Calculated properties

With MACE-MPA-0 (machine-learned potential), we obtain for BaPbF6 (R-3m, #166) (with the lattice vectors of BaMoF6) a lowest Γ-point phonon frequency excluding acoustic modes (imaginary reported as negative) of -36.58 cm^-1.
With SG4, we obtain for AuIrO2 (P63/mmc) a lowest Γ-point phonon frequency excluding acoustic modes (imaginary reported as negative) of 32.58 cm^-1.
With MACE-MPA-0 (machine-learned potential), we obtain for MgRuGa (Cmcm, #63) a lowest Γ-point phonon frequency excluding acoustic modes (imaginary reported as negative) of 93.61 cm^-1.
Calculations on orthorhombic PtGe (-1.5% isotropic strain within the (001) plane) with r2SCAN yield a lowest Γ-point phonon frequency excluding acoustic modes (imaginary reported as negative) of 47.83 cm^-1.
With r2SCAN, we obtain for Ba3SrO4 (Pm-3m) (+3% shear strain between [110] and [001]) a lowest Γ-point phonon frequency excluding acoustic modes (imaginary reported as negative) of -82.73 cm^-1, a one-third of the trace of the high-frequency dielectric tensor of 3.803 and a long-wavelength index of refraction (isotropic average) of 1.950.
Calculations on Cd3Hg2ZnS6 (P3m1, #156) with PET-OMAD-S (machine-learned potential) yield a lowest Γ-point phonon frequency excluding acoustic modes (imaginary reported as negative) of 18.49 cm^-1.
Calculations on Sr2MnO2Cl2 (I4/mmm) (+0.8% uniaxial strain along [001]) with r2SCAN yield a lowest Γ-point phonon frequency excluding acoustic modes (imaginary reported as negative) of 88.00 cm^-1.
Calculations on Sr2BaBN3 (P4/mmm, #123) with PBEsol (remark: doubtful: two programs disagree under PBEsol) yield a lowest Γ-point phonon frequency excluding acoustic modes (imaginary reported as negative) of 59.64 cm^-1.
Calculations on CaMn2As2 (P-3m1) (+2% biaxial strain in the (0001) plane) with PBEsol (remark: not the ground state) yield a lowest Γ-point phonon frequency excluding acoustic modes (imaginary reported as negative) of 96.07 cm^-1.
Calculations on hafnon (HfSiO4) (ε_[001] = +1%, uniaxial) with HSE06 yield a lowest Γ-point phonon frequency excluding acoustic modes (imaginary reported as negative) of 148.9 cm^-1.
Calculations on BaPb2MgO (P4/mmm) with WC yield a lowest Γ-point phonon frequency excluding acoustic modes (imaginary reported as negative) of -65.73 cm^-1.
With r2SCAN, we obtain for Zn2Y6Ga3Si (I4mm, #107) a lowest Γ-point phonon frequency excluding acoustic modes (imaginary reported as negative) of 74.15 cm^-1.
With r2SCAN, we obtain for SrPbFeBiO6 (F-43m, #216) (remark: not the ground state; doubtful: the run may have ended in a false, metastable or unconverged electronic or spin state) a lowest Γ-point phonon frequency excluding acoustic modes (imaginary reported as negative) of -158.2 cm^-1.
With PBEsol, we obtain for Ti6Zn2AlIn3 (I4mm, #107) a lowest Γ-point phonon frequency excluding acoustic modes (imaginary reported as negative) of 87.26 cm^-1.
Calculations on InGa3PAs3 (R3m, #160) (ε_[1-100] = +1%, uniaxial) with PBEsol yield a lowest Γ-point phonon frequency excluding acoustic modes (imaginary reported as negative) of 40.53 cm^-1.
Calculations on ScRhPt2 (P4/mmm, #123) with HISS yield a lowest Γ-point phonon frequency excluding acoustic modes (imaginary reported as negative) of 125.9 cm^-1.
With PBEsol, we obtain for Mn3Mg2STe4 (R3m, #160) (remark: not the ground state) a lowest Γ-point phonon frequency excluding acoustic modes (imaginary reported as negative) of 21.72 cm^-1.
Calculations on BaSr3Hg4In4 (Pm, #6) (with the lattice vectors of BaSr3Zn4In4) with PET-OMat-S (machine-learned potential) yield a lowest Γ-point phonon frequency excluding acoustic modes (imaginary reported as negative) of 35.90 cm^-1.
With r2SCAN, we obtain for Y3GaAlN5 (R3m, #160) a lowest Γ-point phonon frequency excluding acoustic modes (imaginary reported as negative) of 23.08 cm^-1.
With r2SCAN, we obtain for Y2CoRu3P4 (C222, #21) (+2% equibiaxial strain in (001), other strain components zero) a lowest Γ-point phonon frequency excluding acoustic modes (imaginary reported as negative) of 90.70 cm^-1.
Calculations on SrB2PtO6 (R-3, #148) (pressure: 4 GPa) with PBEsol yield a lowest Γ-point phonon frequency excluding acoustic modes (imaginary reported as negative) of 124.3 cm^-1, a one-third of the trace of the high-frequency dielectric tensor of 4.470, a long-wavelength index of refraction (isotropic average) of 2.114 and a Δn (ne − no) of -0.400.
Calculations on Pb2CdS3 (Immm, #71) (+3% isotropic strain within the (001) plane) with PBEsol yield a lowest Γ-point phonon frequency excluding acoustic modes (imaginary reported as negative) of -76.62 cm^-1.
With PBEsol, we obtain for Ca3GeO5 (P-43m, #215) a lowest Γ-point phonon frequency excluding acoustic modes (imaginary reported as negative) of 150.1 cm^-1, a one-third of the trace of the high-frequency dielectric tensor of 3.620, a long-wavelength index of refraction (isotropic average) of 1.903 and a Δn (ne − no) of 0.000.
With BLYP, we obtain for AuGeAs2 (C2/m, #12) a lowest Γ-point phonon frequency excluding acoustic modes (imaginary reported as negative) of -28.18 cm^-1.
With r2SCAN, we obtain for MgHg3S2Te2 (R3m, #160) (+2% equibiaxial strain in (0001), other strain components zero) a lowest Γ-point phonon frequency excluding acoustic modes (imaginary reported as negative) of 17.26 cm^-1.
Calculations on Sc2Zr2FeRuCo2 (I4mm, #107) (+2.4% equibiaxial strain in (001), other strain components zero) with PET-OMat-S (machine-learned potential) yield a lowest Γ-point phonon frequency excluding acoustic modes (imaginary reported as negative) of 104.4 cm^-1.
With PBEsol, we obtain for β-Cu2HgI4 (uniaxial strain ∥ [001]: +3%, transverse dimensions constant) a lowest Γ-point phonon frequency excluding acoustic modes (imaginary reported as negative) of 38.51 cm^-1.
With r2SCAN, we obtain for SrCa2F6 (P-31m) (+0.8% biaxial strain in the (0001) plane) a lowest Γ-point phonon frequency excluding acoustic modes (imaginary reported as negative) of 58.21 cm^-1.
With PBEsol, we obtain for Nb2Os3Sn2 (R3m, #160) a lowest Γ-point phonon frequency excluding acoustic modes (imaginary reported as negative) of 98.73 cm^-1.
Calculations on SnB2ZrS3O3 (P1) with HSE06 yield a lowest Γ-point phonon frequency excluding acoustic modes (imaginary reported as negative) of 58.36 cm^-1.
With r2SCAN, we obtain for CdZn5Te6 (P3m1, #156) (with the lattice vectors of MgZn5Te6) a lowest Γ-point phonon frequency excluding acoustic modes (imaginary reported as negative) of 23.37 cm^-1, a one-third of the trace of the high-frequency dielectric tensor of 7.761 and a long-wavelength index of refraction (isotropic average) of 2.786.
With r2SCAN, we obtain for AgZn2I5 (P1, #1) (pressure: 3 GPa) a lowest Γ-point phonon frequency excluding acoustic modes (imaginary reported as negative) of 26.36 cm^-1, a one-third of the trace of the high-frequency dielectric tensor of 5.093 and a long-wavelength index of refraction (isotropic average) of 2.257.